Calculated properties

- InGaZnO$_{4}$ (amorphous, quench rate = 3 K/ps), H atom (of a hydroxyl; nearest O at 0.980 and 1.81 Å; its O has In at 2.12 Å (which has 6 O), In at 2.14 Å (6 O)) at interstitial H (charge +1; as a hydroxyl; nearest metals Ga at 2.5 Å, Ga at 2.5 Å, In at 2.7 Å, In at 2.7 Å and In at 3.0 Å): LAK on r2SCAN geometries (remark: such values missed their lab check, which had only other elements; a learned potential made the glass) ²H quadrupole coupling constant C_Q 0.242 MHz, EFG asymmetry parameter η 0.06
- amorphous indium gallium zinc oxide with an atomic ratio of In:Ga:Zn = 5:1:3, H atom (of a hydroxyl; nearest O at 1.002 and 1.67 Å; its O has Ga at 1.92 Å (which has 4 O), Zn at 2.04 Å (4 O), In at 2.47 Å (6 O)) at interstitial H (charge +1; as a hydroxyl; nearest metals Zn at 2.2 Å, Ga at 2.4 Å, In at 2.5 Å, In at 2.8 Å and In at 2.9 Å): LAK on r2SCAN geometries (remark: such values missed their lab check, which had only other elements; a learned potential made the glass) ²H quadrupole coupling constant C_Q 0.180 MHz, EFG asymmetry parameter η 0.10
- a-InZnO (In:Zn = 1:3), H atom (of a hydroxyl; nearest O at 1.010 and 1.50 Å; its O has Zn at 2.00 Å (which has 3 O), Zn at 2.02 Å (5 O), In at 2.16 Å (6 O)) at interstitial H (charge -1; as a hydroxyl; nearest metals Zn at 2.3 Å, Zn at 2.4 Å, In at 2.7 Å, Zn at 2.7 Å and Zn at 2.8 Å): HSE06 on r2SCAN geometries (remark: such values missed their lab check, which had only other elements; a learned potential made the glass; it may ionize in a larger cell; metals trap two of the electrons, and in HSE06 such forms are almost never as stable as charge +1) ²H quadrupole coupling constant C_Q 0.168 MHz, EFG asymmetry parameter η 0.07
- a-InGaO (In:Ga = 1:2), H atom (of a hydroxyl; nearest O at 0.973 and 1.97 Å; its O has Ga at 1.92 Å (which has 5 O), Ga at 2.04 Å (5 O)) at interstitial H (charge +1; as a hydroxyl; nearest metals Ga at 2.4 Å, Ga at 2.4 Å, Ga at 2.7 Å, Ga at 2.8 Å and Ga at 3.0 Å): LAK on r2SCAN geometries (remark: such values missed their lab check, which had only other elements; a learned potential made the glass; includes a lasting rearrangement of the glass) ²H quadrupole coupling constant C_Q 0.267 MHz, EFG asymmetry parameter η 0.06